Simulation summary

## theta-Al2O3 (space group C2/m), vacancy of Al, charge -2, spin 1/2, on the Al site with 4 O at a mean 1.77 Å, about Cs symmetry, nucleus: Al with 6 O at 1.84 to 1.96 Å, part of the defect, 3.55 Å from the atom with the most spin
PBEsol on HSE06 geometries results
²⁷Al quadrupolar coupling constant: 5.05 MHz
integrated spin magnetization in the atom's Voronoi volume: 0.000 electrons

## Cl substituting for Si at the coincidence interface of Si-terminated CoSi2(111) with β-Si3N4(0001), one solute atom per 0.49 nm², matched at 4:1 surface cells, rotated by 0°, Si3N4 strained by -1.2% and -1.2%
r2SCAN results
remark: this method missed its lab check; an idealized interface, with no sites tried inside the Si3N4; the fracture surfaces are metastable
free-surface minus interface segregation energy per solute atom (Rice-Wang, negative = embrittling), with the solute on the CoSi2 fracture surface: -2.86 eV
change in work of separation per unit area, solute on the CoSi2 fracture surface: -0.94 J/m^2

## polar orthorhombic (Pca21) HfO2 with Si on 6.25% of the cation sites and uncompensated vacancies on 3.12% of the O sites, stress-free, one quasi-random Hf30Si2O62 cell, single domain, axis 1 the long one and 3 along the polarization as counted from fluorite
HSE06 results
remark: not checked against measurements
elastic stiffness coefficient c44 (Voigt notation): 93 GPa
elastic stiffness coefficient c55 (Voigt notation): 67 GPa
elastic stiffness coefficient c66 (Voigt notation): 110 GPa

## protonolysis reaction IrH(CO)4(g) + HCl(g) → IrCl(CO)4(g) + H2(g)
CCSD(T)//ωB97X-D3(BJ) results
remark: the same calculation in ωB97M-V missed its lab check on transition metals' reaction enthalpies
H(products) − H(reactants) at 298 K: 17.6 kJ/mol

## PtCl2(CO)2 + CH3OH → PtH(CH3O)Cl2(CO)2 (gas phase, oxidative addition)
ωB97M-V//ωB97X-D3(BJ) results
remark: this method missed its lab check on transition metals' reaction enthalpies
H(products) − H(reactants) at 298 K: 175.1 kJ/mol
ΔG_r at 1 bar and 100 °C: 232.2 kJ/mol
ΔG_r at 1 bar and 200 °C: 248.1 kJ/mol
ΔG_r at 1 bar and 300 °C: 263.9 kJ/mol
ΔG_r at 1 bar and 400 °C: 279.5 kJ/mol

## scandium trialuminide (Al3Sc) (space group No. 221), Ta incorporated on the Al sublattice
r2SCAN + defect scattering theory results
remark: not checked against measurements
specific residual resistivity (dilute limit): 25.4 μΩ cm per at.%

## yttrium-doped tetragonal HfO2 (space group P42/nmc) with Y on 18.8% of its cation sites and compensating vacancies on 4.69% of its O sites, stress-free, one quasi-random Hf26Y6O61 cell
r2SCAN+rVV10 results
remark: the tetragonal cell is distorted, and is tetragonal only on average; nearer to cubic than to tetragonal
cell volume normalized per cation site: 33.55 Å3

## amorphous InGaZnO4 cooled from the melt at 3 K/ps, In atom (bonded to 5 O; 3.73 Å from the defect) at an O vacancy holding two H (charge +2; as one H on metal and a hydroxyl; the missing O was bonded to 3 Ga; nearest metals Ga at 1.6 Å, Ga at 2.1 Å, Ga at 2.7 Å, Ga at 2.9 Å and In at 3.4 Å)
r2SCAN results
remark: not checked against measurements; a learned potential made the glass; includes a lasting rearrangement of the glass; without the cell's charged background, about 0.2 eV higher per unit of positive charge; with the core hole its sign may differ
initial-state ΔBE(In 1s) vs. the In mean in the defect-free film: 0.02 eV
defect-induced initial-state shift in the In 1s binding energy of the same atom: 0.01 eV

## ordered Hf0.5Zr0.5O2 (space group No. 7), Cu incorporated on the Hf sublattice, net spin 4 μB at charge +1 and 3 μB at charge 0
HISS results
remark: one charge is never the lowest (negative U); the same atoms are lower as another defect; the spin is unsure; the host also self-traps holes; such values missed their lab check
vertical valence-band-to-defect transition energy, initial charge +1: 2.15 eV

## SrSnO3 perovskite, (110) film at 0% biaxial strain, space group Pnma, pseudocubic axes a ≤ b, single domain at 0 K and fixed strain
r2SCAN+rVV10 with PBEsol's Born charges and ε∞ results
remark: not checked against measurements; functionals give different space groups
smallest principal component of the static permittivity tensor: 14.7
principal static dielectric constant ε_2 (ε_1 ≤ ε_2 ≤ ε_3): 16.3
static dielectric constant ε_s (largest principal component): 17.1

## bare (0001) face of ruthenium, reaction HfCpCl3 → Hf(C5H5)Cl2* + Cl* (HfCpCl3 = trichloro(cyclopentadienyl)hafnium), 1.01 nm² cell
r2SCAN+rVV10 results
remark: not checked against measurements
reaction energy to the adsorbed products, relative to the separated reactants: -3.20 eV

## wurtzite zinc oxide (space group No. 186), vanadium incorporated on the Zn sublattice, charge +3, no free-carrier scattering, 1e20 defects/cm³
PBEsol (partly with r2SCAN force constants) + T-matrix and Boltzmann transport results
remark: the same calculation in r2SCAN missed its lab check on dopants that give free carriers; the defect's scattering is probably a little low; the longest shear waves are probably too slow
average phonon-defect relaxation rate 1/τ at 0.5 THz, force-constant change only: 0.083 ns⁻¹
average phonon-defect relaxation rate 1/τ at 1 THz, force-constant change only: 0.93 ns⁻¹

## Si0.5Ge0.5(100)-(2×1), with one H on each dimer atom, recoil ejection of GeH from the surface, kick 25° from the outward normal at a random open azimuth to the group GeH as a whole, which has 2 Ge-Ge and 1 Ge-Si bonds to the surface and whose Ge lies 1.45 Å below the highest atom, 1.22 nm² cell at 0 K, one trajectory after a recoil of 8.49 eV
r2SCAN molecular dynamics results
maximum substrate atom displacement at the moment of GeH escape: 1.36 Å

## a-In–Ga–Zn–O with cation ratio In:Ga:Zn = 5:1:3, In atom (neighbours O at 2.01, 2.06, 2.23 and 2.25 Å; nearest metal Zn at 3.15 Å; 2.1 Å from the defect) at an O vacancy (charge +1; the missing O was bonded to 3 In and 1 Zn; nearest metals In at 1.9 Å, In at 2.1 Å, In at 2.7 Å, Zn at 2.7 Å and In at 3.6 Å)
r2SCAN results
remark: not checked against measurements; a learned potential made the glass; it may ionize in a larger cell; this method's Ga and In couplings were 30 to 70% too small in two measured radicals; the isotropic part lacks core polarization; this form is never the stable one in HSE06
¹¹⁵In isotropic hyperfine coupling constant: 486 MHz
¹¹⁵In hyperfine coupling tensor principal component (smallest in magnitude): 450 MHz
principal value of A(¹¹⁵In) with the second-largest magnitude: 456 MHz
largest-magnitude eigenvalue of the In-115 hyperfine matrix: 552 MHz

## borophosphosilicate glass (BPSG) with 3 B and 2 P atoms per 14 Si atoms (Si28B6P4O75 cell), one CO molecule, at one cell's bottleneck, in a ring of 5 Si, 1 B, 1 P and 7 O atoms, centred 2.03 Å from the nearest atom of the undisturbed glass, closest contact C to O 2.41 Å, at the transition state
r2SCAN+rVV10 results
remark: the glass is a bond-switching model
highest harmonic frequency of the guest (host atoms fixed): 2120 cm-1
harmonic vibrational frequency of the guest's 2nd highest mode with the glass atoms frozen: 330 cm-1
harmonic wavenumber ν̃ of the 3rd highest guest mode in a rigid glass matrix: 250 cm-1
rigid-host harmonic frequency ω of guest mode 4 (in descending order of frequency): 190 cm-1
rigid-host harmonic frequency ω of guest mode 5 (in descending order of frequency): 160 cm-1

## chlorinated m-HfO2(-111), Cl areal density 9.2 × 10¹⁴ cm⁻², reaction Hf* + DME(g) → Hf(DME)* (DME = 1,2-dimethoxyethane) at a top Hf atom (originally bonded to 4 O and 3 Cl), 1.31 nm² cell
r2SCAN+rVV10 results
remark: not checked against measurements; includes the strain of a crowded layer; may include a rearrangement of the surface
energy of reaction for ligand uptake: -1.42 eV